First-principles data

Crystal	Symmetry	System	Method	Remark	Result
RuAl2	Fddd, No. 70	Al vacancy diffusion, path: the easiest	HSE06 on a learned potential's paths	-	diffusion barrier 0.41 eV
rutile germanium dioxide	-	Cu interstitial migration, +1 charge state	RPA+ on HSE06's orbitals	this method missed its lab check	E_m along [0 0 1] 0.07 eV
4H-silicon carbide	-	Ni interstitial migration, neutral	CCSD(T) embedded in RPA+	The region's orbitals weren't clearly set apart from the rest in both structures, so the two regions may not be alike; this method missed its lab check	ΔE_m for migration in the (0 0 1) plane 2.10 eV
PZT 75/25 (Pb4Zr3TiO12)	I4mm, No. 107	Pb vacancy diffusion, ion charge: 2, path: the easiest	HSE06 on a learned potential's paths	-	diffusion barrier 2.82 eV
fluorite-type cobalt disilicide	-	vacancy-mediated In diffusion on the Co sublattice	r2SCAN	-	migration barrier in all three dimensions 3.21 eV
GaSb	-	Mn migration by the interstitial mechanism, zinc-blende, charge +2, unpaired electrons: 5	HSE06	-	migration energy for three-dimensional diffusion 0.51 eV
cadmium telluride (CdTe)	-	vacancy-mediated Mg diffusion on the Cd sublattice, -2 charge state	HSE06	-	migration barrier in all three dimensions 1.05 eV; highest transition state energy for dopant hopping 0.94 eV
HfO2	P21/c	H migration by the interstitial mechanism, monoclinic, charge +1	r2SCAN	-	ΔE_m for migration in the (1 0 0) plane 0.53 eV; 3D migration energy E_m (upper bound) 1.46 eV